Simulation summary

Compound; Space group; Method; Shear modulus G [GPa]; E-modulus [GPa]
MoSn16Ge15Si31As; P1; r²SCAN; 46; 114
Ti6C2O; P42/mnm; r²SCAN; 121; 301